First-principles data

Q: What does LDA give for ZrN [Fm-3m] (on the lattice of TiN)?
A: The elastic constant C44 is 128.8 GPa, the Poisson's ratio (Hill average) is 0.334, the longitudinal speed of sound in a polycrystal is 10.58 km/s, the transverse speed of sound in a polycrystal is 5.286 km/s and the elastic Debye temperature is 846.5 K.
In the lab, unstrained ZrN (B1, Fm-3m) shows a Debye temperature of 515 K (calorimetric, computed per mole of metal atoms, not per mole of all atoms, low-temperature specific heat).

Task: estimate the Stillinger-Weber (force field) result for Hg₄ZnS₅ [I-4m2, tetragonal].
Answer: elastic constant C44 21.62 GPa

Task: estimate the PET-OMat-S (machine-learned potential) result for Zr₃W₃Al₂C₄ [P3m1, trigonal].
Answer: elastic constant C44 137.7 GPa

Task: estimate the PET-OMAD-S (machine-learned potential) result for YIn2GaN4 [I4/mmm].
Answer: elastic constant C44 125.2 GPa, Poisson's ratio (Hill average) 0.250, longitudinal speed of sound in a polycrystal 6.474 km/s, transverse speed of sound in a polycrystal 3.739 km/s and elastic Debye temperature 534.3 K